{"formula": "CeNORb", "sg": "R3m, #160", "case": "temperature: 300", "xc": "Boltzmann equation in PET-OMat (on a structure that the potential relaxed and DFT didn't)", "MLIP-BTE ⟨κ_lat⟩ at room temperature [W/mK]": 4.20, "highest principal lattice thermal conductivity at room temperature from the Peierls–Boltzmann equation with a machine-learned force field [W/mK]": 5.00, "lowest principal lattice thermal conductivity (LTC) at room temperature from a phonon BTE calculation with a machine learning potential (MLP) [W/mK]": 2.60, "ratio of maximum to minimum directional lattice thermal conductivity at room temperature from the Boltzmann transport equation with a machine learning interatomic potential": 1.94, "mean phonon thermal conductivity κ_ph at room temperature for isotopically pure material (Boltzmann transport, machine-learned force field) [W/mK]": 4.20, "avg. phonon linewidth/frequency (300 K, BTE, ML potential) [%]": 3.5}
{"formula": "LiN2Tc", "sg": "P63/mmc, #194", "case": "temperature: 300", "xc": "Boltzmann equation in PET-OMat, on a structure that the potential relaxed and DFT didn't", "MLIP-BTE ⟨κ_lat⟩ at room temperature [W/mK]": 16.38, "highest principal lattice thermal conductivity at room temperature from the Peierls–Boltzmann equation with a machine-learned force field [W/mK]": 22.90, "lowest principal lattice thermal conductivity (LTC) at room temperature from a phonon BTE calculation with a machine learning potential (MLP) [W/mK]": 3.34, "ratio of maximum to minimum directional lattice thermal conductivity at room temperature from the Boltzmann transport equation with a machine learning interatomic potential": 6.85, "mean phonon thermal conductivity κ_ph at room temperature for isotopically pure material (Boltzmann transport, machine-learned force field) [W/mK]": 16.48, "avg. phonon linewidth/frequency (300 K, BTE, ML potential) [%]": 3.8}
{"formula": "KGaSnO4", "sg": "C2/m", "case": "temperature: 300", "xc": "Boltzmann equation in PET-MAD, on a structure that the potential relaxed and DFT didn't", "MLIP-BTE ⟨κ_lat⟩ at room temperature [W/mK]": 4.95, "highest principal lattice thermal conductivity at room temperature from the Peierls–Boltzmann equation with a machine-learned force field [W/mK]": 6.45, "lowest principal lattice thermal conductivity (LTC) at room temperature from a phonon BTE calculation with a machine learning potential (MLP) [W/mK]": 2.11, "ratio of maximum to minimum directional lattice thermal conductivity at room temperature from the Boltzmann transport equation with a machine learning interatomic potential": 3.05, "mean phonon thermal conductivity κ_ph at room temperature for isotopically pure material (Boltzmann transport, machine-learned force field) [W/mK]": 4.99, "avg. phonon linewidth/frequency (300 K, BTE, ML potential) [%]": 2.6}
{"formula": "FeP2", "sg": "Pnnm", "case": "temperature: 300, grain: 50", "xc": "Boltzmann equation in PET-OMat (on a structure that the potential relaxed and DFT didn't)", "MLIP-BTE ⟨κ_lat⟩ at room temperature [W/mK]": 69.20, "highest principal lattice thermal conductivity at room temperature from the Peierls–Boltzmann equation with a machine-learned force field [W/mK]": 79.20, "lowest principal lattice thermal conductivity (LTC) at room temperature from a phonon BTE calculation with a machine learning potential (MLP) [W/mK]": 63.8, "ratio of maximum to minimum directional lattice thermal conductivity at room temperature from the Boltzmann transport equation with a machine learning interatomic potential": 1.24, "mean phonon thermal conductivity κ_ph at room temperature for isotopically pure material (Boltzmann transport, machine-learned force field) [W/mK]": 70.90, "avg. phonon linewidth/frequency (300 K, BTE, ML potential) [%]": 0.2}
{"formula": "MgO4PtZn", "sg": "Imma, #74", "case": "temperature: 300", "xc": "Boltzmann equation in PET-MAD, on a structure that the potential relaxed and DFT didn't", "MLIP-BTE ⟨κ_lat⟩ at room temperature [W/mK]": 19.57, "highest principal lattice thermal conductivity at room temperature from the Peierls–Boltzmann equation with a machine-learned force field [W/mK]": 28.44, "lowest principal lattice thermal conductivity (LTC) at room temperature from a phonon BTE calculation with a machine learning potential (MLP) [W/mK]": 14.89, "ratio of maximum to minimum directional lattice thermal conductivity at room temperature from the Boltzmann transport equation with a machine learning interatomic potential": 1.91, "mean phonon thermal conductivity κ_ph at room temperature for isotopically pure material (Boltzmann transport, machine-learned force field) [W/mK]": 19.85, "avg. phonon linewidth/frequency (300 K, BTE, ML potential) [%]": 1.6}
{"formula": "Ho3SbO3", "sg": "C2/m", "case": "temperature: 300", "xc": "Boltzmann equation in PET-OMat, on a structure that the potential relaxed and DFT didn't", "MLIP-BTE ⟨κ_lat⟩ at room temperature [W/mK]": 1.63, "highest principal lattice thermal conductivity at room temperature from the Peierls–Boltzmann equation with a machine-learned force field [W/mK]": 2.29, "lowest principal lattice thermal conductivity (LTC) at room temperature from a phonon BTE calculation with a machine learning potential (MLP) [W/mK]": 1.27, "ratio of maximum to minimum directional lattice thermal conductivity at room temperature from the Boltzmann transport equation with a machine learning interatomic potential": 1.80, "mean phonon thermal conductivity κ_ph at room temperature for isotopically pure material (Boltzmann transport, machine-learned force field) [W/mK]": 1.63, "avg. phonon linewidth/frequency (300 K, BTE, ML potential) [%]": 5.9}
{"formula": "Cs2MoO2F4", "sg": "Cm", "case": "temperature: 300", "xc": "Boltzmann equation in PET-MAD, on a structure that the potential relaxed and DFT didn't", "MLIP-BTE ⟨κ_lat⟩ at room temperature [W/mK]": 0.71, "highest principal lattice thermal conductivity at room temperature from the Peierls–Boltzmann equation with a machine-learned force field [W/mK]": 0.83, "lowest principal lattice thermal conductivity (LTC) at room temperature from a phonon BTE calculation with a machine learning potential (MLP) [W/mK]": 0.51, "ratio of maximum to minimum directional lattice thermal conductivity at room temperature from the Boltzmann transport equation with a machine learning interatomic potential": 1.63, "mean phonon thermal conductivity κ_ph at room temperature for isotopically pure material (Boltzmann transport, machine-learned force field) [W/mK]": 0.71, "avg. phonon linewidth/frequency (300 K, BTE, ML potential) [%]": 7.7}
{"formula": "InF3", "sg": "R-3c", "case": "temperature: 300", "xc": "Boltzmann equation in PET-MAD, on a structure that the potential relaxed and DFT didn't", "MLIP-BTE ⟨κ_lat⟩ at room temperature [W/mK]": 4.79, "highest principal lattice thermal conductivity at room temperature from the Peierls–Boltzmann equation with a machine-learned force field [W/mK]": 6.83, "lowest principal lattice thermal conductivity (LTC) at room temperature from a phonon BTE calculation with a machine learning potential (MLP) [W/mK]": 3.77, "ratio of maximum to minimum directional lattice thermal conductivity at room temperature from the Boltzmann transport equation with a machine learning interatomic potential": 1.81, "mean phonon thermal conductivity κ_ph at room temperature for isotopically pure material (Boltzmann transport, machine-learned force field) [W/mK]": 4.79, "avg. phonon linewidth/frequency (300 K, BTE, ML potential) [%]": 4.0}
{"formula": "FePTe", "sg": "P21/c, #14", "case": "temperature: 300", "xc": "Boltzmann equation in PET-MAD, on a structure that the potential relaxed and DFT didn't", "MLIP-BTE ⟨κ_lat⟩ at room temperature [W/mK]": 17.93, "highest principal lattice thermal conductivity at room temperature from the Peierls–Boltzmann equation with a machine-learned force field [W/mK]": 19.76, "lowest principal lattice thermal conductivity (LTC) at room temperature from a phonon BTE calculation with a machine learning potential (MLP) [W/mK]": 15.25, "ratio of maximum to minimum directional lattice thermal conductivity at room temperature from the Boltzmann transport equation with a machine learning interatomic potential": 1.30, "mean phonon thermal conductivity κ_ph at room temperature for isotopically pure material (Boltzmann transport, machine-learned force field) [W/mK]": 18.60, "avg. phonon linewidth/frequency (300 K, BTE, ML potential) [%]": 0.4}
{"formula": "ClLuS", "sg": "Pmmn, #59", "case": "temperature: 300", "xc": "Boltzmann equation in PET-MAD, on a structure that the potential relaxed and DFT didn't", "MLIP-BTE ⟨κ_lat⟩ at room temperature [W/mK]": 6.52, "highest principal lattice thermal conductivity at room temperature from the Peierls–Boltzmann equation with a machine-learned force field [W/mK]": 10.98, "lowest principal lattice thermal conductivity (LTC) at room temperature from a phonon BTE calculation with a machine learning potential (MLP) [W/mK]": 0.66, "ratio of maximum to minimum directional lattice thermal conductivity at room temperature from the Boltzmann transport equation with a machine learning interatomic potential": 16.55, "mean phonon thermal conductivity κ_ph at room temperature for isotopically pure material (Boltzmann transport, machine-learned force field) [W/mK]": 6.59, "avg. phonon linewidth/frequency (300 K, BTE, ML potential) [%]": 1.5}
{"formula": "CaCu2P4Th2", "sg": "R-3m, #166", "case": "temperature: 300", "xc": "Boltzmann equation in PET-OMat, on a structure that the potential relaxed and DFT didn't", "MLIP-BTE ⟨κ_lat⟩ at room temperature [W/mK]": 4.78, "mean phonon thermal conductivity κ_ph at room temperature for isotopically pure material (Boltzmann transport, machine-learned force field) [W/mK]": 4.85, "avg. phonon linewidth/frequency (300 K, BTE, ML potential) [%]": 1.1, "relative coherence contribution to the lattice thermal conductivity at room temperature (BTE, machine-learned potential) [%]": 2, "fractional four-phonon scattering rate Γ_4/Γ_tot of heat-carrying phonons at room temperature from the Boltzmann transport equation (BTE) using an ML interatomic potential [%]": 21, "mean free path above which phonons carry half of the heat at room temperature (Boltzmann transport, machine-learned potential) [nm]": 26.9}
{"formula": "Na2UO4", "sg": "Pbam", "case": "temperature: 300", "xc": "Boltzmann equation in PET-OMat, on a structure that the potential relaxed and DFT didn't", "MLIP-BTE ⟨κ_lat⟩ at room temperature [W/mK]": 3.03, "highest principal lattice thermal conductivity at room temperature from the Peierls–Boltzmann equation with a machine-learned force field [W/mK]": 6.01, "lowest principal lattice thermal conductivity (LTC) at room temperature from a phonon BTE calculation with a machine learning potential (MLP) [W/mK]": 1.44, "ratio of maximum to minimum directional lattice thermal conductivity at room temperature from the Boltzmann transport equation with a machine learning interatomic potential": 4.16, "mean phonon thermal conductivity κ_ph at room temperature for isotopically pure material (Boltzmann transport, machine-learned force field) [W/mK]": 3.03, "avg. phonon linewidth/frequency (300 K, BTE, ML potential) [%]": 4.4}
{"formula": "SrMg2TeO6", "sg": "Cmcm", "case": "temperature: 300", "xc": "Boltzmann equation in PET-MAD, on a structure that the potential relaxed and DFT didn't", "MLIP-BTE ⟨κ_lat⟩ at room temperature [W/mK]": 7.47, "highest principal lattice thermal conductivity at room temperature from the Peierls–Boltzmann equation with a machine-learned force field [W/mK]": 9.39, "lowest principal lattice thermal conductivity (LTC) at room temperature from a phonon BTE calculation with a machine learning potential (MLP) [W/mK]": 4.89, "ratio of maximum to minimum directional lattice thermal conductivity at room temperature from the Boltzmann transport equation with a machine learning interatomic potential": 1.92, "mean phonon thermal conductivity κ_ph at room temperature for isotopically pure material (Boltzmann transport, machine-learned force field) [W/mK]": 7.60, "avg. phonon linewidth/frequency (300 K, BTE, ML potential) [%]": 1.4}
{"formula": "BrClZn", "sg": "Pna21, #33", "case": "temperature: 300", "xc": "Boltzmann equation in PET-MAD, on a structure that the potential relaxed and DFT didn't", "MLIP-BTE ⟨κ_lat⟩ at room temperature [W/mK]": 0.82, "highest principal lattice thermal conductivity at room temperature from the Peierls–Boltzmann equation with a machine-learned force field [W/mK]": 0.93, "lowest principal lattice thermal conductivity (LTC) at room temperature from a phonon BTE calculation with a machine learning potential (MLP) [W/mK]": 0.64, "ratio of maximum to minimum directional lattice thermal conductivity at room temperature from the Boltzmann transport equation with a machine learning interatomic potential": 1.45, "mean phonon thermal conductivity κ_ph at room temperature for isotopically pure material (Boltzmann transport, machine-learned force field) [W/mK]": 0.82, "avg. phonon linewidth/frequency (300 K, BTE, ML potential) [%]": 3.9}
{"formula": "Ca2CoO6Ta", "sg": "R-3, #148", "case": "temperature: 300", "xc": "Boltzmann equation in PET-MAD, on a structure that the potential relaxed and DFT didn't", "MLIP-BTE ⟨κ_lat⟩ at room temperature [W/mK]": 3.22, "highest principal lattice thermal conductivity at room temperature from the Peierls–Boltzmann equation with a machine-learned force field [W/mK]": 3.27, "lowest principal lattice thermal conductivity (LTC) at room temperature from a phonon BTE calculation with a machine learning potential (MLP) [W/mK]": 3.11, "ratio of maximum to minimum directional lattice thermal conductivity at room temperature from the Boltzmann transport equation with a machine learning interatomic potential": 1.05, "mean phonon thermal conductivity κ_ph at room temperature for isotopically pure material (Boltzmann transport, machine-learned force field) [W/mK]": 3.23, "avg. phonon linewidth/frequency (300 K, BTE, ML potential) [%]": 3.0}
{"formula": "HgO6TeZr", "sg": "P312, #149", "case": "temperature: 300", "xc": "Boltzmann equation in PET-OMAD (on a structure that the potential relaxed and DFT didn't)", "MLIP-BTE ⟨κ_lat⟩ at room temperature [W/mK]": 2.20, "highest principal lattice thermal conductivity at room temperature from the Peierls–Boltzmann equation with a machine-learned force field [W/mK]": 2.40, "lowest principal lattice thermal conductivity (LTC) at room temperature from a phonon BTE calculation with a machine learning potential (MLP) [W/mK]": 1.90, "ratio of maximum to minimum directional lattice thermal conductivity at room temperature from the Boltzmann transport equation with a machine learning interatomic potential": 1.27, "mean phonon thermal conductivity κ_ph at room temperature for isotopically pure material (Boltzmann transport, machine-learned force field) [W/mK]": 2.20, "avg. phonon linewidth/frequency (300 K, BTE, ML potential) [%]": 2.6}
{"formula": "Cl2ILa2N", "sg": "Ima2, #46", "case": "temperature: 300", "xc": "Boltzmann equation in PET-MAD, on a structure that the potential relaxed and DFT didn't", "MLIP-BTE ⟨κ_lat⟩ at room temperature [W/mK]": 0.91, "highest principal lattice thermal conductivity at room temperature from the Peierls–Boltzmann equation with a machine-learned force field [W/mK]": 1.83, "lowest principal lattice thermal conductivity (LTC) at room temperature from a phonon BTE calculation with a machine learning potential (MLP) [W/mK]": 0.36, "ratio of maximum to minimum directional lattice thermal conductivity at room temperature from the Boltzmann transport equation with a machine learning interatomic potential": 5.09, "mean phonon thermal conductivity κ_ph at room temperature for isotopically pure material (Boltzmann transport, machine-learned force field) [W/mK]": 0.93, "avg. phonon linewidth/frequency (300 K, BTE, ML potential) [%]": 5.1}
{"formula": "La2GeI2", "sg": "P-3m1", "case": "temperature: 300", "xc": "Boltzmann equation in PET-MAD (on a structure that the potential relaxed and DFT didn't)", "MLIP-BTE ⟨κ_lat⟩ at room temperature [W/mK]": 3.20, "highest principal lattice thermal conductivity at room temperature from the Peierls–Boltzmann equation with a machine-learned force field [W/mK]": 4.60, "lowest principal lattice thermal conductivity (LTC) at room temperature from a phonon BTE calculation with a machine learning potential (MLP) [W/mK]": 0.30, "ratio of maximum to minimum directional lattice thermal conductivity at room temperature from the Boltzmann transport equation with a machine learning interatomic potential": 14.96, "mean phonon thermal conductivity κ_ph at room temperature for isotopically pure material (Boltzmann transport, machine-learned force field) [W/mK]": 3.20, "avg. phonon linewidth/frequency (300 K, BTE, ML potential) [%]": 1.3}
{"formula": "Ge2LaLiN4", "sg": "I-4, #82", "case": "temperature: 300, grain: 20", "xc": "Boltzmann equation in PET-MAD, on a structure that the potential relaxed and DFT didn't", "MLIP-BTE ⟨κ_lat⟩ at room temperature [W/mK]": 4.21, "highest principal lattice thermal conductivity at room temperature from the Peierls–Boltzmann equation with a machine-learned force field [W/mK]": 4.82, "lowest principal lattice thermal conductivity (LTC) at room temperature from a phonon BTE calculation with a machine learning potential (MLP) [W/mK]": 3.01, "ratio of maximum to minimum directional lattice thermal conductivity at room temperature from the Boltzmann transport equation with a machine learning interatomic potential": 1.60, "mean phonon thermal conductivity κ_ph at room temperature for isotopically pure material (Boltzmann transport, machine-learned force field) [W/mK]": 4.26, "avg. phonon linewidth/frequency (300 K, BTE, ML potential) [%]": 2.3}
{"formula": "Cs2RbSbO3", "sg": "P213", "case": "temperature: 300", "xc": "Boltzmann equation in PET-MAD, on a structure that the potential relaxed and DFT didn't", "MLIP-BTE ⟨κ_lat⟩ at room temperature [W/mK]": 0.52, "highest principal lattice thermal conductivity at room temperature from the Peierls–Boltzmann equation with a machine-learned force field [W/mK]": 0.52, "lowest principal lattice thermal conductivity (LTC) at room temperature from a phonon BTE calculation with a machine learning potential (MLP) [W/mK]": 0.52, "mean phonon thermal conductivity κ_ph at room temperature for isotopically pure material (Boltzmann transport, machine-learned force field) [W/mK]": 0.52, "avg. phonon linewidth/frequency (300 K, BTE, ML potential) [%]": 7.1, "relative coherence contribution to the lattice thermal conductivity at room temperature (BTE, machine-learned potential) [%]": 36}
{"formula": "GeMgNa2O4", "sg": "Pmn21, #31", "case": "temperature: 300", "xc": "Boltzmann equation in PET-MAD, on a structure that the potential relaxed and DFT didn't", "MLIP-BTE ⟨κ_lat⟩ at room temperature [W/mK]": 10.21, "highest principal lattice thermal conductivity at room temperature from the Peierls–Boltzmann equation with a machine-learned force field [W/mK]": 14.47, "lowest principal lattice thermal conductivity (LTC) at room temperature from a phonon BTE calculation with a machine learning potential (MLP) [W/mK]": 5.72, "ratio of maximum to minimum directional lattice thermal conductivity at room temperature from the Boltzmann transport equation with a machine learning interatomic potential": 2.53, "mean phonon thermal conductivity κ_ph at room temperature for isotopically pure material (Boltzmann transport, machine-learned force field) [W/mK]": 10.31, "avg. phonon linewidth/frequency (300 K, BTE, ML potential) [%]": 1.5}
{"formula": "GeI2La2Pt", "sg": "P3m1, #156", "case": "temperature: 300", "xc": "Boltzmann equation in PET-MAD, on a structure that the potential relaxed and DFT didn't", "MLIP-BTE ⟨κ_lat⟩ at room temperature [W/mK]": 2.21, "highest principal lattice thermal conductivity at room temperature from the Peierls–Boltzmann equation with a machine-learned force field [W/mK]": 3.23, "lowest principal lattice thermal conductivity (LTC) at room temperature from a phonon BTE calculation with a machine learning potential (MLP) [W/mK]": 0.17, "ratio of maximum to minimum directional lattice thermal conductivity at room temperature from the Boltzmann transport equation with a machine learning interatomic potential": 18.70, "mean phonon thermal conductivity κ_ph at room temperature for isotopically pure material (Boltzmann transport, machine-learned force field) [W/mK]": 2.21, "avg. phonon linewidth/frequency (300 K, BTE, ML potential) [%]": 1.8}
{"formula": "SrAl2Sb2", "sg": "R-3m", "case": "temperature: 300, grain: 50", "xc": "Boltzmann equation in PET-MAD, on a structure that the potential relaxed and DFT didn't", "MLIP-BTE ⟨κ_lat⟩ at room temperature [W/mK]": 7.99, "highest principal lattice thermal conductivity at room temperature from the Peierls–Boltzmann equation with a machine-learned force field [W/mK]": 8.90, "lowest principal lattice thermal conductivity (LTC) at room temperature from a phonon BTE calculation with a machine learning potential (MLP) [W/mK]": 6.17, "ratio of maximum to minimum directional lattice thermal conductivity at room temperature from the Boltzmann transport equation with a machine learning interatomic potential": 1.44, "mean phonon thermal conductivity κ_ph at room temperature for isotopically pure material (Boltzmann transport, machine-learned force field) [W/mK]": 8.06, "avg. phonon linewidth/frequency (300 K, BTE, ML potential) [%]": 0.9}
{"formula": "Ba2O6TeZn", "sg": "C2/m, #12", "case": "temperature: 300", "xc": "Boltzmann equation in PET-MAD, on a structure that the potential relaxed and DFT didn't", "MLIP-BTE ⟨κ_lat⟩ at room temperature [W/mK]": 1.15, "highest principal lattice thermal conductivity at room temperature from the Peierls–Boltzmann equation with a machine-learned force field [W/mK]": 1.33, "lowest principal lattice thermal conductivity (LTC) at room temperature from a phonon BTE calculation with a machine learning potential (MLP) [W/mK]": 0.86, "ratio of maximum to minimum directional lattice thermal conductivity at room temperature from the Boltzmann transport equation with a machine learning interatomic potential": 1.56, "mean phonon thermal conductivity κ_ph at room temperature for isotopically pure material (Boltzmann transport, machine-learned force field) [W/mK]": 1.15, "avg. phonon linewidth/frequency (300 K, BTE, ML potential) [%]": 7.2}
{"formula": "Cs2Ge2Se5", "sg": "C2/c, #15", "case": "temperature: 300", "xc": "Boltzmann equation in PET-MAD, on a structure that the potential relaxed and DFT didn't", "MLIP-BTE ⟨κ_lat⟩ at room temperature [W/mK]": 0.20, "highest principal lattice thermal conductivity at room temperature from the Peierls–Boltzmann equation with a machine-learned force field [W/mK]": 0.25, "lowest principal lattice thermal conductivity (LTC) at room temperature from a phonon BTE calculation with a machine learning potential (MLP) [W/mK]": 0.16, "ratio of maximum to minimum directional lattice thermal conductivity at room temperature from the Boltzmann transport equation with a machine learning interatomic potential": 1.55, "mean phonon thermal conductivity κ_ph at room temperature for isotopically pure material (Boltzmann transport, machine-learned force field) [W/mK]": 0.20, "avg. phonon linewidth/frequency (300 K, BTE, ML potential) [%]": 5.4}
{"formula": "Cu2HgSn3S8", "sg": "R-3m", "case": "temperature: 300", "xc": "Boltzmann equation in PET-MAD, on a structure that the potential relaxed and DFT didn't", "MLIP-BTE ⟨κ_lat⟩ at room temperature [W/mK]": 1.57, "highest principal lattice thermal conductivity at room temperature from the Peierls–Boltzmann equation with a machine-learned force field [W/mK]": 1.96, "lowest principal lattice thermal conductivity (LTC) at room temperature from a phonon BTE calculation with a machine learning potential (MLP) [W/mK]": 0.78, "ratio of maximum to minimum directional lattice thermal conductivity at room temperature from the Boltzmann transport equation with a machine learning interatomic potential": 2.53, "mean phonon thermal conductivity κ_ph at room temperature for isotopically pure material (Boltzmann transport, machine-learned force field) [W/mK]": 1.58, "avg. phonon linewidth/frequency (300 K, BTE, ML potential) [%]": 3.1}
{"formula": "Ba2CdP2", "sg": "Cmc21, #36", "case": "temperature: 300", "xc": "Boltzmann equation in PET-MAD, on a structure that the potential relaxed and DFT didn't", "MLIP-BTE ⟨κ_lat⟩ at room temperature [W/mK]": 1.76, "highest principal lattice thermal conductivity at room temperature from the Peierls–Boltzmann equation with a machine-learned force field [W/mK]": 2.51, "lowest principal lattice thermal conductivity (LTC) at room temperature from a phonon BTE calculation with a machine learning potential (MLP) [W/mK]": 1.12, "ratio of maximum to minimum directional lattice thermal conductivity at room temperature from the Boltzmann transport equation with a machine learning interatomic potential": 2.24, "mean phonon thermal conductivity κ_ph at room temperature for isotopically pure material (Boltzmann transport, machine-learned force field) [W/mK]": 1.77, "avg. phonon linewidth/frequency (300 K, BTE, ML potential) [%]": 2.0}
{"formula": "Rh2S3", "sg": "R-3c", "case": "temperature: 300", "xc": "Boltzmann equation in PET-MAD, on a structure that the potential relaxed and DFT didn't", "MLIP-BTE ⟨κ_lat⟩ at room temperature [W/mK]": 22.65, "highest principal lattice thermal conductivity at room temperature from the Peierls–Boltzmann equation with a machine-learned force field [W/mK]": 23.22, "lowest principal lattice thermal conductivity (LTC) at room temperature from a phonon BTE calculation with a machine learning potential (MLP) [W/mK]": 21.52, "ratio of maximum to minimum directional lattice thermal conductivity at room temperature from the Boltzmann transport equation with a machine learning interatomic potential": 1.08, "mean phonon thermal conductivity κ_ph at room temperature for isotopically pure material (Boltzmann transport, machine-learned force field) [W/mK]": 22.78, "avg. phonon linewidth/frequency (300 K, BTE, ML potential) [%]": 0.5}
{"formula": "AlKNi2O6", "sg": "C2/m, #12", "case": "temperature: 300", "xc": "Boltzmann equation in PET-OMat, on a structure that the potential relaxed and DFT didn't", "MLIP-BTE ⟨κ_lat⟩ at room temperature [W/mK]": 13.41, "highest principal lattice thermal conductivity at room temperature from the Peierls–Boltzmann equation with a machine-learned force field [W/mK]": 20.07, "lowest principal lattice thermal conductivity (LTC) at room temperature from a phonon BTE calculation with a machine learning potential (MLP) [W/mK]": 1.01, "ratio of maximum to minimum directional lattice thermal conductivity at room temperature from the Boltzmann transport equation with a machine learning interatomic potential": 19.85, "mean phonon thermal conductivity κ_ph at room temperature for isotopically pure material (Boltzmann transport, machine-learned force field) [W/mK]": 14.02, "avg. phonon linewidth/frequency (300 K, BTE, ML potential) [%]": 1.5}
{"formula": "K2O6SbTa", "sg": "Fm-3m, #225", "case": "temperature: 300, grain: 20", "xc": "Boltzmann equation in PET-MAD, on a structure that the potential relaxed and DFT didn't", "MLIP-BTE ⟨κ_lat⟩ at room temperature [W/mK]": 20.26, "highest principal lattice thermal conductivity at room temperature from the Peierls–Boltzmann equation with a machine-learned force field [W/mK]": 20.26, "lowest principal lattice thermal conductivity (LTC) at room temperature from a phonon BTE calculation with a machine learning potential (MLP) [W/mK]": 20.26, "ratio of maximum to minimum directional lattice thermal conductivity at room temperature from the Boltzmann transport equation with a machine learning interatomic potential": 1.00, "mean phonon thermal conductivity κ_ph at room temperature for isotopically pure material (Boltzmann transport, machine-learned force field) [W/mK]": 20.48, "avg. phonon linewidth/frequency (300 K, BTE, ML potential) [%]": 0.9}
{"formula": "Ba2GeO4", "sg": "C2/m, #12", "case": "temperature: 300", "xc": "Boltzmann equation in PET-MAD, on a structure that the potential relaxed and DFT didn't", "MLIP-BTE ⟨κ_lat⟩ at room temperature [W/mK]": 1.74, "highest principal lattice thermal conductivity at room temperature from the Peierls–Boltzmann equation with a machine-learned force field [W/mK]": 2.00, "lowest principal lattice thermal conductivity (LTC) at room temperature from a phonon BTE calculation with a machine learning potential (MLP) [W/mK]": 1.51, "ratio of maximum to minimum directional lattice thermal conductivity at room temperature from the Boltzmann transport equation with a machine learning interatomic potential": 1.33, "mean phonon thermal conductivity κ_ph at room temperature for isotopically pure material (Boltzmann transport, machine-learned force field) [W/mK]": 1.75, "avg. phonon linewidth/frequency (300 K, BTE, ML potential) [%]": 3.8}
{"formula": "F4LiSc", "sg": "I41md, #109", "case": "temperature: 300", "xc": "Boltzmann equation in PET-MAD (on a structure that the potential relaxed and DFT didn't)", "MLIP-BTE ⟨κ_lat⟩ at room temperature [W/mK]": 2.30, "highest principal lattice thermal conductivity at room temperature from the Peierls–Boltzmann equation with a machine-learned force field [W/mK]": 2.50, "lowest principal lattice thermal conductivity (LTC) at room temperature from a phonon BTE calculation with a machine learning potential (MLP) [W/mK]": 2.00, "ratio of maximum to minimum directional lattice thermal conductivity at room temperature from the Boltzmann transport equation with a machine learning interatomic potential": 1.21, "mean phonon thermal conductivity κ_ph at room temperature for isotopically pure material (Boltzmann transport, machine-learned force field) [W/mK]": 2.30, "avg. phonon linewidth/frequency (300 K, BTE, ML potential) [%]": 7.3}